Computed values

hexagonal MgV4AlC2 (P-6m2), (11-20) surface plane, 7.3 Å thin film | EV93 | average DOS within approximately ±0.2 eV of the Fermi level: 0.792 states/eV per atom
trigonal Pt2PdNi3 (P3m1), (11-20) surface plane, 4.0 Å thin film | HSE06 hybrid DFT | average DOS within approximately ±0.2 eV of the Fermi level: 0.383 states/eV per atom | spin polarisation near the Fermi level: -35.99 % | highest spin moment of any atom: 1.402 Bohr magnetons
rhombohedral Ti2GeN (R-3m), (11-20) surface plane, 7.5 Å thin film | r2SCAN meta-GGA | average DOS within approximately ±0.2 eV of the Fermi level: 0.634 states/eV per atom
tetragonal Pt3Ag2 (I4/mmm), (101) surface plane, 8.3 Å thin film | optB88-vdW | average DOS within approximately ±0.2 eV of the Fermi level: 0.879 states/eV per atom
MoPtPdNi (P4mm), (110) surface, 3.8 Å film | HSE06 hybrid DFT | average DOS within approximately ±0.2 eV of the Fermi level: 0.700 states/eV per atom
orthorhombic AuCuZn2 (Pmmn), (100) surface plane, 6.6 Å thin film | r2SCAN meta-GGA (remark: doubtful) | average DOS within approximately ±0.2 eV of the Fermi level: 0.353 states/eV per atom
tetragonal Mg4AgCu (I422) | DFT-LDA | average DOS within approximately ±0.2 eV of the Fermi level: 0.338 states/eV per atom
tetragonal Fe8Ir (I4/mmm), (110) surface plane, 12.1 Å thin film | N12 | average DOS within approximately ±0.2 eV of the Fermi level: 0.911 states/eV per atom | spin polarisation near the Fermi level: -14.19 % | highest spin moment of any atom: 2.711 Bohr magnetons
tetragonal HfCu4Zn4 (I4/mmm), (100) surface plane, 4.2 Å thin film | r2SCAN meta-GGA (remark: doubtful) | average DOS within approximately ±0.2 eV of the Fermi level: 0.403 states/eV per atom
tetragonal Sc2TaNbGe2 (P-4m2) | HSE06 hybrid DFT | average DOS within approximately ±0.2 eV of the Fermi level: 0.783 states/eV per atom
monoclinic Pt8PdCu2 (C2/m), (001) surface plane, 11.8 Å thin film | v2-sregTM | average DOS within approximately ±0.2 eV of the Fermi level: 1.248 states/eV per atom
tetragonal Ti3Co2Cu (P4/mmm), (110) surface plane, 4.2 Å thin film | r2SCAN meta-GGA | average DOS within approximately ±0.2 eV of the Fermi level: 0.755 states/eV per atom | spin polarisation near the Fermi level: -12.65 % | highest spin moment of any atom: 0.876 Bohr magnetons
MnPt7Si2 (I4/mmm) | DFT (PBEsol) (remark: not the ground state) | average DOS within approximately ±0.2 eV of the Fermi level: 0.436 states/eV per atom | spin polarisation near the Fermi level: 10.09 % | Voigt–Reuss–Hill shear modulus: 82.57 GPa | VRH-averaged elastic modulus E: 221.6 GPa | stiffness matrix element C11: 325.4 GPa | stiffness matrix element C12: 206.4 GPa
Mg2YGa4 (C2/c), (001) surface, 8.6 Å film | DFT (PBEsol) | average DOS within approximately ±0.2 eV of the Fermi level: 0.560 states/eV per atom
tetragonal MgHfZn (P4/nmm), (100) surface plane, 6.4 Å thin film | r2SCAN meta-GGA | average DOS within approximately ±0.2 eV of the Fermi level: 0.689 states/eV per atom
rhombohedral LaNiCuGa (R3m), (11-20) surface plane, 4.2 Å thin film | HSE06 hybrid DFT | average DOS within approximately ±0.2 eV of the Fermi level: 0.781 states/eV per atom
tetragonal BaAg2InSe4 (I-42m), (100) surface plane, 10.8 Å thin film | HISS | average DOS within approximately ±0.2 eV of the Fermi level: 0.382 states/eV per atom
MoNi2, (001)-cut slab, ~8 Å thick ({0001} of the parent hexagonal lattice) | WC | average DOS within approximately ±0.2 eV of the Fermi level: 0.938 states/eV per atom
orthorhombic Ir2NiCu2Al5 (Amm2), (010) surface plane, 8.3 Å thin film | r2SCAN+rVV10 | average DOS within approximately ±0.2 eV of the Fermi level: 0.323 states/eV per atom
tetragonal CrIr (P4/mmm), (110) surface plane, 9.3 Å thin film | r2SCAN meta-GGA (remark: doubtful: the cells may be in different spin or electronic states, so their differences needn't come from the stated change) | average DOS within approximately ±0.2 eV of the Fermi level: 0.960 states/eV per atom
trigonal Mg3IrCu2 (P-3m1), (10-10) surface plane, 11.4 Å thin film | DFT (PBEsol) | average DOS within approximately ±0.2 eV of the Fermi level: 0.373 states/eV per atom
tetragonal CoPdP (P4/nmm), (100) surface plane, 5.3 Å thin film | optB88-vdW | average DOS within approximately ±0.2 eV of the Fermi level: 0.551 states/eV per atom
orthorhombic Ca2Cu3O5 (Cmmm), (100) surface plane, 3.8 Å thin film | HISS | average DOS within approximately ±0.2 eV of the Fermi level: 0.270 states/eV per atom
orthorhombic Ta2Pd (Fmmm), (010) surface plane, 12.8 Å thin film | HSE06 hybrid DFT | average DOS within approximately ±0.2 eV of the Fermi level: 0.680 states/eV per atom